Computed values

PBEsol predicts that Al2PAs (P3m1) (+1.2% shear strain between [0001] and [1-100]) (remark: doubtful) has a me* of 0.36 m₀. mBJ gives Th2N2Te (I4/mmm) (remark: doubtful) a me* of 0.75 m₀. r2SCAN gives AlScYN3 (P3m1) a me* of 0.32 m₀. PBEsol gives Sr2HgGa2O6 (R-3m) a me* of 0.21 m₀. PBE predicts that CsCl-type CsI (Pm-3m) (under an applied pressure of 2 GPa) (remark: doubtful: the pseudopotential, basis or grid may have caused an error) has a me* of 0.27 m₀. Experiment gives CsI (CsCl type, Pm-3m) at ambient pressure an electron mass of 0.42 m_e (band mass, not polaron mass). PBE predicts that LuYAl2O6 (R32) has a me* of 0.50 m₀. revTPSS gives rutile SnO2 a me* of 0.18 m₀. Experiment gives SnO2 (P42/mnm) an electron mass of 0.3 m_e (density-of-states). PW91 gives TaCo3Li2O8 (R-3m) a me* of 1.27 m₀. r2SCAN gives SnHf3O8 (C222) a me* of 0.76 m₀. PBE predicts that Sn2GeSiO8 (Cmmm) has a me* of 0.22 m₀. PBE predicts that Cs2RbTaS8 (I-42m) has a me* of 0.79 m₀. LDA+SOC gives Ge4SSe2Te (Pm) (+1% biaxial strain in the (001) plane) a me* of 0.21 m₀. r2SCAN predicts that HfSiC2 (P3m1) (ε_[0001] = -1%, uniaxial) has a me* of 0.34 m₀. PBEsol gives ordered W0.75Mo0.25O3 (Amm2) (ε_[100] = -3%, uniaxial) (remark: doubtful) a me* of 0.22 m₀. PBEsol gives Ca2ScNbO6 (P4/mmm) (on the lattice of Sr2ScNbO6) (remark: doubtful) a me* of 0.42 m₀. PBE predicts that MgZn4S3Se2 (R3m) has a me* of 0.15 m₀. revPBE gives ordered Ge0.25Si0.75 (P3m1) (under an applied pressure of 0.5 GPa) a me* of 0.29 m₀. PBE gives TlAsI4 (Cmmm) a me* of 0.24 m₀. GLLB-SC gives Hf2SiN4 (Cc) a me* of 1.30 m₀. MS2 predicts that Al2In2ScN5 (R3m) has a me* of 0.20 m₀. LDA gives ordered Hg0.5Zn0.5S (P3m1) (under an applied pressure of 2 GPa) a me* of 0.06 m₀. r²SCAN+D3(BJ) gives YSc5In2N8 (R3m) a me* of 0.49 m₀. PBE predicts that beta-AlGaO3 (ε_[010] = +1.5%, uniaxial) has a me* of 0.30 m₀. PW91 gives SnZnO3 (R3c) ((0001) in-plane biaxial strain of -2.4%) a me* of 0.19 m₀. PW91 gives Ti2CaSrO6 (Cmcm) ((001) in-plane biaxial strain of +1%) (remark: doubtful) a me* of 0.70 m₀. LDA predicts that ordered CdSe0.2Te0.8 (R3m) has a me* of 0.05 m₀. r2SCAN predicts that AlIn5As6 (P-4m2) (under an applied pressure of 6 GPa) has a me* of 0.06 m₀. PBEsol predicts that BaPbCl6 (R-3m) has a me* of 0.22 m₀. r2SCAN gives GeSiO4 (P321) (-2.4% biaxial strain in the (0001) plane) a me* of 0.56 m₀. PBE+D3 gives Mg5ZnO6 (C2/m) (-2.4% biaxial strain in the (001) plane) a me* of 0.34 m₀. PBE predicts that wurtzite CdSe (P63mc) ((0001) in-plane biaxial strain of -2.4%) has a me* of 0.06 m₀. In the lab, unstrained CdSe (wurtzite, P63mc) shows an electron mass of 0.13 m_e (300 K). rev-vdW-DF2 predicts that GeBiSb3Te7 (P3m1) ((0001) in-plane biaxial strain of -0.75%) (remark: doubtful: the gap is so narrow that the bands may be inverted) has a me* of 0.10 m₀.